Calculated properties

transition-state theory on rev-vdW-DF2//r2SCAN+rVV10 predicts that (cyclopentadienyl)tris(dimethylamido)hafnium adsorbed on a full inhibitor layer of trimethoxy(phenyl)silane (bound by SiPh(OMe)3 + H* → SiC8H11O2* + CH4O; 2.5 per nm²) on amorphous HfO2 with 6.7×10¹⁴ OH/cm² (A = 1.19 nm² per cell) (remark: not checked against measurements; one patch of a glass that a learned potential made; with estimated vibrations) has a log10 of the rate constant of molecular desorption in s⁻¹ (150 °C) of 11.8.
transition-state theory on optB88-vdW//r2SCAN+rVV10 predicts that (1,3-cyclohexadiene)(p-cymene)ruthenium adsorbed on a full inhibitor layer of acetylacetone (enol) (bound by Hacac → C5H7O2* + ½ H2; 3.4 per nm²), less one molecule per cell, on TiN(100) (clean surface) (A = 1.78 nm² per cell) (remark: not checked against measurements; its electronic state is in doubt; with estimated vibrations) has a log10 of the rate constant of molecular desorption in s⁻¹ (150 °C) of 10.3, a log10 of the rate constant of molecular desorption in s⁻¹ (250 °C) of 12.0 and a log10 of the rate constant of molecular desorption in s⁻¹ (350 °C) of 13.1.
transition-state theory on optB88-vdW//r2SCAN+rVV10 predicts that tricarbonyl(trimethylenemethane)ruthenium adsorbed on a full inhibitor layer of 1,3-diisopropylimidazol-2-ylidene (bound by IiPr → IiPr*; 1.3 per nm²) on clean Cu(111) (A = 1.48 nm² per cell) (remark: not checked against measurements; with estimated vibrations) has a log10 of the rate constant of molecular desorption in s⁻¹ (150 °C) of 11.2 and a log10 of the rate constant of molecular desorption in s⁻¹ (250 °C) of 12.5.